DFT results

Q: What does DFT (r2SCAN) give for Hg2BeTe3 [Imm2]?
A: The piezoelectric d coefficient for hydrostatic loading is 1.19 pC/N, the minimum principal converse piezoelectric coefficient d with the field along the polar axis is -2.2 pC/N, the largest shear piezoelectric strain constant is 5.4 pC/N and the k²_max (thickness-shear mode) is 0.5 %.

Q: What does DFT (r2SCAN) give for BeCdS<sub>2</sub> [I-42d]?
A: The piezoelectric d coefficient for hydrostatic loading is 0.0 pC/N, the largest shear piezoelectric strain constant is 3.83 pC/N and the k²_max (thickness-shear mode) is 0.8 %.

Task: estimate the DFT (r2SCAN) result for Ga<sub>2</sub>GeN<sub>4</sub>Zn [I-42m].
Answer: piezoelectric d coefficient for hydrostatic loading 0.0 pC/N, largest shear piezoelectric strain constant 2.4 pC/N and k²_max (thickness-shear mode) 1.0 %

Q: What does r2SCAN+rVV10 give for zinc-blende CaSe?
A: The piezoelectric d coefficient for hydrostatic loading is 0.0 pC/N, the largest shear piezoelectric strain constant is 30.0 pC/N and the k²_max (thickness-shear mode) is 14.5 %.

Q: What does DFT (r2SCAN) give for Bi<sub>4</sub>Cu<sub>3</sub>La<sub>3</sub> [I-43d]?
A: The piezoelectric d coefficient for hydrostatic loading is 0.0 pC/N, the largest shear piezoelectric strain constant is 8.1 pC/N and the k²_max (thickness-shear mode) is 1.0 %.

Q: What does r2SCAN+rVV10 give for MgS [F-43m]?
A: The piezoelectric d coefficient for hydrostatic loading is 0.0 pC/N, the largest shear piezoelectric strain constant is 10.4 pC/N and the k²_max (thickness-shear mode) is 5.8 %.

Task: estimate the r2SCAN+rVV10 result for Mg<sub>2</sub>SSe [P-4m2].
Answer: piezoelectric d coefficient for hydrostatic loading 0.0 pC/N, largest shear piezoelectric strain constant 10.1 pC/N and k²_max (thickness-shear mode) 4.8 %

Q: What does r2SCAN+rVV10 give for ErNaO<sub>6</sub>Ti<sub>2</sub> [Pmn2<sub>1</sub>]?
A: The piezoelectric d coefficient for hydrostatic loading is 10.6 pC/N, the minimum principal converse piezoelectric coefficient d with the field along the polar axis is -2.2 pC/N, the largest shear piezoelectric strain constant is 87.2 pC/N and the k²_max (thickness-shear mode) is 38.0 %.

Task: estimate the DFT (r2SCAN) result for GaMg<sub>2</sub>N<sub>4</sub>P [Pmn2<sub>1</sub>].
Answer: piezoelectric d coefficient for hydrostatic loading 0.1 pC/N, minimum principal converse piezoelectric coefficient d with the field along the polar axis -3.66 pC/N, largest shear piezoelectric strain constant 7.7 pC/N and k²_max (thickness-shear mode) 7.7 %

Task: estimate the DFT (r2SCAN) result for Na2ZnSiO4 [Pc].
Answer: piezoelectric d coefficient for hydrostatic loading 2.1 pC/N, largest shear piezoelectric strain constant 19.7 pC/N and k²_max (thickness-shear mode) 18.0 %

Q: What does r2SCAN+rVV10 give for GaLuO<sub>3</sub> [P6<sub>3</sub>cm]?
A: The piezoelectric d coefficient for hydrostatic loading is 0.2 pC/N, the minimum principal converse piezoelectric coefficient d with the field along the polar axis is -0.1 pC/N, the largest shear piezoelectric strain constant is 0.6 pC/N and the k²_max (thickness-shear mode) is 0.0 %.

Q: What does DFT (r2SCAN) give for zinc-blende SZn [F-43m]?
A: The piezoelectric d coefficient for hydrostatic loading is 0.0 pC/N, the largest shear piezoelectric strain constant is 2.5 pC/N, the k²_max (thickness-shear mode) is 0.4 % and the clamped-film sensing figure of merit is 1.68 GV/m.

Task: estimate the r2SCAN+rVV10 result for In<sub>2</sub>S<sub>2</sub>Se [I4<sub>1</sub>md].
Answer: piezoelectric d coefficient for hydrostatic loading 2.5 pC/N, minimum principal converse piezoelectric coefficient d with the field along the polar axis -4.7 pC/N, largest shear piezoelectric strain constant 11.5 pC/N and k²_max (thickness-shear mode) 3.4 %

Task: estimate the DFT (r2SCAN) result for CaHo2ZrN4 [Fmm2].
Answer: piezoelectric d coefficient for hydrostatic loading 10.7 pC/N, minimum principal converse piezoelectric coefficient d with the field along the polar axis -7.5 pC/N, largest shear piezoelectric strain constant 78.5 pC/N and k²_max (thickness-shear mode) 45.0 %

Task: estimate the r2SCAN+rVV10 result for chalcopyrite MgSiAs2 [I-42d].
Answer: piezoelectric d coefficient for hydrostatic loading 0.0 pC/N, largest shear piezoelectric strain constant 5.8 pC/N and k²_max (thickness-shear mode) 0.7 %

Q: What does DFT (r2SCAN) give for GaO<sub>6</sub>Y<sub>3</sub> [Cmc2<sub>1</sub>]?
A: The piezoelectric d coefficient for hydrostatic loading is 0.373 pC/N, the minimum principal converse piezoelectric coefficient d with the field along the polar axis is -1.1 pC/N, the largest shear piezoelectric strain constant is 5.6 pC/N and the k²_max (thickness-shear mode) is 1.4 %.

Task: estimate the DFT (r2SCAN) result for LaO<sub>6</sub>SbZr [P312].
Answer: piezoelectric d coefficient for hydrostatic loading 0.0 pC/N, largest shear piezoelectric strain constant 5.4 pC/N and k²_max (thickness-shear mode) 0.7 %

Task: estimate the DFT (r2SCAN) result for CdMg<sub>2</sub>S<sub>3</sub> [Cmc2<sub>1</sub>].
Answer: piezoelectric d coefficient for hydrostatic loading 0.3 pC/N, minimum principal converse piezoelectric coefficient d with the field along the polar axis -5.1 pC/N, largest shear piezoelectric strain constant 14.56 pC/N and k²_max (thickness-shear mode) 7.1 %

Q: What does DFT (r2SCAN) give for BIBO (B<sub>3</sub>BiO<sub>6</sub>)?
A: The piezoelectric d coefficient for hydrostatic loading is 25.7 pC/N, the minimum principal converse piezoelectric coefficient d with the field along the polar axis is -17.5 pC/N, the largest shear piezoelectric strain constant is 48.0 pC/N, the k²_max (thickness-shear mode) is 32.7 % and the clamped-film sensing figure of merit is 11.65 GV/m.

Q: What does DFT (r2SCAN) give for hawleyite (CdS)?
A: The piezoelectric d coefficient for hydrostatic loading is 0.0 pC/N, the largest shear piezoelectric strain constant is 11.4 pC/N, the k²_max (thickness-shear mode) is 4.0 % and the clamped-film sensing figure of merit is 4.0 GV/m.

Q: What does DFT (r2SCAN) give for Ga<sub>2</sub>GeTe [I-42d]?
A: The piezoelectric d coefficient for hydrostatic loading is 0.0 pC/N, the largest shear piezoelectric strain constant is 9.6 pC/N and the k²_max (thickness-shear mode) is 2.4 %.

Task: estimate the DFT (r2SCAN) result for GaMg<sub>2</sub>O<sub>6</sub>Sb [R3].
Answer: piezoelectric d coefficient for hydrostatic loading 0.95 pC/N, minimum principal converse piezoelectric coefficient d with the field along the polar axis -0.4 pC/N, largest shear piezoelectric strain constant 6.2 pC/N and k²_max (thickness-shear mode) 3.2 %

Task: estimate the r2SCAN+rVV10 result for sulvanite Cu<sub>3</sub>NbTe<sub>4</sub>.
Answer: piezoelectric d coefficient for hydrostatic loading 0.0 pC/N, largest shear piezoelectric strain constant 3.94 pC/N and k²_max (thickness-shear mode) 0.4 %

Task: estimate the DFT (r2SCAN) result for zinc-blende BeS [F-43m].
Answer: piezoelectric d coefficient for hydrostatic loading 0.0 pC/N, largest shear piezoelectric strain constant 2.7 pC/N, k²_max (thickness-shear mode) 1.0 % and clamped-film sensing figure of merit 3.8 GV/m

Task: estimate the DFT (r2SCAN) result for MgO [F-43m].
Answer: piezoelectric d coefficient for hydrostatic loading 0.0 pC/N, largest shear piezoelectric strain constant 8.9 pC/N, k²_max (thickness-shear mode) 12.2 % and clamped-film sensing figure of merit 15.6 GV/m

Q: What does r2SCAN+rVV10 give for Cu2SiTe3 [Cc]?
A: The piezoelectric d coefficient for hydrostatic loading is 0.9 pC/N, the largest shear piezoelectric strain constant is 3.9 pC/N and the k²_max (thickness-shear mode) is 0.4 %.

Q: What does DFT (r2SCAN) give for MgS<sub>3</sub>Zn<sub>2</sub> [Cmc2<sub>1</sub>]?
A: The piezoelectric d coefficient for hydrostatic loading is 0.3 pC/N, the minimum principal converse piezoelectric coefficient d with the field along the polar axis is -2.42 pC/N, the largest shear piezoelectric strain constant is 6.7 pC/N and the k²_max (thickness-shear mode) is 2.2 %.

Q: What does DFT (r2SCAN) give for CoGeNb [F-43m]?
A: The piezoelectric d coefficient for hydrostatic loading is 0.0 pC/N, the largest shear piezoelectric strain constant is 5.0 pC/N and the k²_max (thickness-shear mode) is 1.0 %.

Task: estimate the DFT (r2SCAN) result for CoAl3O6 [R3].
Answer: piezoelectric d coefficient for hydrostatic loading 0.51 pC/N, minimum principal converse piezoelectric coefficient d with the field along the polar axis -0.4 pC/N, largest shear piezoelectric strain constant 1.5 pC/N and k²_max (thickness-shear mode) 0.4 %

Q: What does DFT (r2SCAN) give for CdK<sub>2</sub>O<sub>4</sub>Sn [C2]?
A: The piezoelectric d coefficient for hydrostatic loading is 60.2 pC/N, the minimum principal converse piezoelectric coefficient d with the field along the polar axis is -88.1 pC/N, the largest shear piezoelectric strain constant is 209.2 pC/N and the k²_max (thickness-shear mode) is 43.7 %.